We ran HSE06 ΔSCF on r2SCAN+rVV10 geometries on a surface N atom (bonded to 2 Si, and to Si of the adsorbate; 0.1 Å below the adsorbate-free surface's top heavy atom) beside the adsorbed product of the step SiMe3(NMe2) → SiMe3* + NMe2* on bare β-Si$_{3}$N$_{4}$ (0001) surface (areal coverage of 0.67 per square nanometer) (remark: its lab check passed, but had no case like this; the surface is metastable, as it has a lower form; the product may have lower forms) and found that its N 1s binding energy (referenced to the vacuum level of the adsorbate-free surface, calibrated to one measured line) is 403.09 eV and its N 1s BE shift from the substrate signal is 0.43 eV.
When an N atom (bonded to 2 C and Hf, and to Si of the surface) of intact adsorbed Hf(NEtMe)4 on dehydrated a-SiO$_{2}$ surface carrying free OH groups (1.4 per nm²) alongside strained, exposed Si atoms (areal coverage of 0.69 per square nanometer) is calculated with r2SCAN ΔSCF on r2SCAN+rVV10 geometries (remark: its lab check passed, but had no case like this; one small patch, and a learned potential made the glass; the surface is metastable, as it has a lower form; at best metastable, as a reacted form is lower), the N 1s binding energy (referenced to the vacuum level of the adsorbate-free surface, calibrated to one measured line) is 404.80 eV.
We ran RPBE ΔSCF on r2SCAN+rVV10 geometries on an N atom (in C6H18N3Sn; bonded to 2 C and Sn) of reacted Sn(NMe2)4 (split into C6H18N3Sn (on Ir) and C2H6N (on Ir)) on bare Ir(111) (coverage 0.98 per nm²) (remark: its lab check passed, but had no case like this; other products may be lower; the hole is probably overscreened in this small cell; a charge-transfer final state, so the main line may lie higher) and found that its N 1s BE (vs. E$_{F}$, one-point calibration to experiment) is 398.05 eV.
When an N atom (bonded to 2 H and N; accepting an H bond from O) of intact adsorbed N2H4 on a-InGaZnO$_{4}$ with OH coverage of 6.9 nm⁻² (areal coverage of 0.86 per square nanometer) is calculated with r2SCAN ΔSCF on r2SCAN+rVV10 geometries (remark: its lab check passed, but had no case like this; one small patch, and a learned potential made the glass; the surface is metastable, as it has a lower form), the N 1s binding energy (referenced to the vacuum level of the adsorbate-free surface, calibrated to one measured line) is 404.84 eV.
When an N atom (bonded to H and 2 C, and to Si of the surface) of intact adsorbed HNEtMe on clean Si(100)-p(2×2) surface with asymmetric dimers (areal coverage of 0.85 per square nanometer) is calculated with PBEsol ΔSCF on r2SCAN+rVV10 geometries, the N 1s binding energy (referenced to the vacuum level of the adsorbate-free surface, calibrated to one measured line) is 406.16 eV.
We ran PBEsol ΔSCF on r2SCAN+rVV10 geometries on an N atom (in C6H6N; bonded to H and C, and to Hf of the surface; accepting an H bond from O) of the adsorbed product of the step OH* + aniline → NHPh* + H2O on hydroxylated ($\bar{1}$11) surface of monoclinic HfO$_{2}$ with 2.3 terminal and 2.3 bridging OH groups per nm² (areal coverage of 0.76 per square nanometer) (remark: its lab check passed, but had no case like this; the product may have lower forms) and found that its N 1s binding energy (referenced to the vacuum level of the adsorbate-free surface, calibrated to one measured line) is 402.60 eV.
We ran PBEsol ΔSCF on r2SCAN geometries on an N atom (bonded to 4 Ta at 2.06 to 2.20 Å; in the electrode's outer plane) in a stack of monoclinic HfO2(001) between TaN(001) electrodes (remark: atoms' shifts narrowly missed their lab check; one small model of the interface; the stack has a lower, rebuilt form) and found that its N 1s BE (vs. E$_{F}$, calibrated to one measured line) is 397.39 eV, its N 1s BE shift vs. the electrode-interior average is -0.62 eV, its N 1s BE shift due to initial-state effects, relative to the average BE inside the electrode is -0.59 eV and its final-state relaxation contribution to the N 1s binding-energy shift with respect to the average line inside the electrode is -0.03 eV.
We ran LAK ΔSCF on r2SCAN geometries on the mean line of the regular N atoms inside the electrode in a stack of monoclinic ZrO2(010) between TiN(001) electrodes (remark: one small model of the interface; the stack has a lower, rebuilt form) and found that its N 1s BE (vs. E$_{F}$, calibrated to one measured line) is 396.97 eV.
We ran r2SCAN ΔSCF on r2SCAN+rVV10 geometries on an N atom (in NH2; bonded to 2 H, and to 2 Ru of the surface; one of 2 alike) of the adsorbed product of the step N2H4 → NH2* + NH2* (N2H4 dissociates at its N-N bond) on clean Ru(0001) surface (areal coverage of 0.99 per square nanometer) (remark: the product may have lower forms) and found that its N 1s BE (vs. E$_{F}$, one-point calibration to experiment) is 398.00 eV.
When a surface N atom (bonded to 5 Ti, and to W of the adsorbate; level with the adsorbate-free surface's top heavy atom) beside intact adsorbed WF6 on bare, unpassivated (100) TiN (areal coverage of 0.86 per square nanometer) is calculated with PBEsol ΔSCF on r2SCAN+rVV10 geometries (remark: its lab check passed, but had no case like this), the N 1s BE (vs. E$_{F}$, one-point calibration to experiment) is 397.72 eV and the N 1s BE shift from the substrate signal is 0.29 eV.
We ran LAK ΔSCF on r2SCAN geometries on an N atom (bonded to 6 Ti at 2.07 to 2.25 Å; 4.4 Å into the electrode from the electrode's outer plane) in a stack of m-phase HfO$_{2}$(010) film between TiN(001) contacts with 7.5 added oxygen atoms per square nanometer (remark: atoms' shifts narrowly missed their lab check; one small model of the interface) and found that its N 1s BE (vs. E$_{F}$, calibrated to one measured line) is 396.98 eV and its N 1s BE shift vs. the electrode-interior average is -0.02 eV.
When a surface N atom (bonded to 4 Al; 0.8 Å below the surface's top heavy atom; one of 6 alike) of bare AlN(10-10) is calculated with r2SCAN ΔSCF on r2SCAN+rVV10 geometries (remark: its lab check passed, but had no case like this), the N 1s XPS binding energy on the vacuum scale with single-line experimental calibration is 401.69 eV, the N 1s BE shift from the substrate signal is 0.58 eV, the N 1s BE shift from the substrate line (initial-state part only) is 0.43 eV and the screening component of the substrate-referenced nitrogen 1s binding-energy shift is 0.15 eV.
When an N atom (bonded to O, and to Si and Ni of the surface) of intact adsorbed NO on NiSi(010) (clean surface, Pnma indexing, b = shortest axis) (areal coverage of 0.89 per square nanometer) is calculated with PBEsol ΔSCF on r2SCAN+rVV10 geometries (remark: its lab check passed, but had no case like this; the thin slab distorts; the surface is metastable, as it has a lower form; at best metastable, as a reacted form is lower), the N 1s BE (vs. E$_{F}$, one-point calibration to experiment) is 398.19 eV.
When an N atom (bonded to H and 2 C) of gaseous di-sec-butylamine (HNsBu2) (isolated molecule) is calculated with PBEsol ΔSCF on r2SCAN+rVV10 geometries, the N 1s XPS binding energy on the vacuum scale with single-line experimental calibration is 404.09 eV and the N 1s BE shift from N with 3 bonded H neighbors in NH$_{3}$ vapor is -1.43 eV.
When an N atom (bonded to 2 O) of intact adsorbed NO2 on bare Cu(111) (coverage 1.14 per nm²) is calculated with PBEsol ΔSCF on r2SCAN+rVV10 geometries, the N 1s BE (vs. E$_{F}$, one-point calibration to experiment) is 400.62 eV.
When an N atom (bonded to 2 C and Si) of gaseous trimethyl(pyrrolidino)silane (SiMe3(NC4H8)) (isolated-molecule calculation) is calculated with RPBE ΔSCF on r2SCAN+rVV10 geometries, the N 1s XPS binding energy on the vacuum scale with single-line experimental calibration is 403.29 eV and the N 1s BE shift from N with 3 bonded H neighbors in NH$_{3}$ vapor is -2.23 eV.
When an N atom (bonded to 2 H and N, and to Al of the surface) of intact adsorbed N2H4 on amorphous Al2O3 with 7.2 OH per nm² (coverage 0.90 per nm²) is calculated with r2SCAN ΔSCF on r2SCAN+rVV10 geometries (remark: one small patch, and a learned potential made the glass; the surface is metastable, as it has a lower form), the N 1s binding energy (referenced to the vacuum level of the adsorbate-free surface, calibrated to one measured line) is 407.07 eV.
We ran PBEsol ΔSCF on r2SCAN+rVV10 geometries on a surface N atom (bonded to Ta, and to C of the adsorbate; 1.6 Å above the adsorbate-free surface's top heavy atom) beside reacted CO (turned into CNO (with N from the slab, on Ta)) on distorted form of the adsorbate-free c-TaN(100) surface (areal coverage of 0.65 per square nanometer) (remark: its lab check passed, but had no case like this; the thin slab distorts; the surface is metastable, as it has a lower form; includes a rearrangement of the slab; the slab is probably too thin, so it may be 0.4 eV off; other products may be lower) and found that its N 1s BE (vs. E$_{F}$, one-point calibration to experiment) is 398.68 eV and its N 1s BE shift from the substrate signal is 0.04 eV.
We ran RPBE ΔSCF on r2SCAN+rVV10 geometries on an N atom (bonded to 2 C and Si; one of 3 alike) of gaseous tris(dimethylamino)silane (SiH(NMe2)3) (isolated-molecule calculation) and found that its N 1s XPS binding energy on the vacuum scale with single-line experimental calibration is 403.70 eV and its N 1s BE shift from N with 3 bonded H neighbors in NH$_{3}$ vapor is -1.82 eV.
We ran HSE06 ΔSCF on r2SCAN+rVV10 geometries on an N atom (bonded to C and Nb) of gaseous (tert-butylimido)tris(diethylamido)niobium (Nb(NtBu)(NEt2)3) (isolated-molecule calculation) (remark: its lab check passed, but lacked some of these elements) and found that its N 1s XPS binding energy on the vacuum scale with single-line experimental calibration is 401.72 eV and its N 1s BE shift from N with 3 bonded H neighbors in NH$_{3}$ vapor is -3.80 eV.
When an N atom (in C11H22HfN3; bonded to 2 C and Hf, and to Ru of the surface) of reacted HfCp(NMe2)3 (split into C11H22HfN3 (on Al and Ru) and H (on Ru)) on bare RuAl(110) (coverage 1.00 per nm²) is calculated with PBEsol ΔSCF on r2SCAN+rVV10 geometries (remark: its lab check passed, but had no case like this; other products may be lower), the N 1s BE (vs. E$_{F}$, one-point calibration to experiment) is 398.46 eV.